Simulation summary

## bare AlN(10-10), C atom (bonded to H and 2 O, and to N of the surface) of intact adsorbed HCOOH, coverage 1.08 per nm²
HSE06 ΔSCF on r2SCAN+rVV10 geometries results
remark: its lab check passed, but had no case like this; at best metastable, as a reacted form is lower
C 1s binding energy (referenced to the vacuum level of the adsorbate-free surface, calibrated to one measured line): 292.67 eV

## clean GaAs(001)-c(4×4)α, reaction Zn(CH3)2(g) → ZnCH3* + CH3* (dissociative adsorption; ZnCH3 goes to the Ga atom and CH3 to the As atom) at the two atoms of one dimer (bare Ga and bare As), the dimer is the middle one of its block, 1.28 nm² cell
HSE06-D3(BJ)//r2SCAN+rVV10 results
remark: r2SCAN+rVV10 missed its lab check on barriers; a barrierless path may exist; a lower path may exist
E_a (relative to the adsorbed state): 0.58 eV
apparent activation energy (TS relative to the separated reactants): -0.03 eV
barrier for the back reaction out of an intermediate: 1.45 eV
E_a,overall (largest energy increase from any state to a later one): 0.58 eV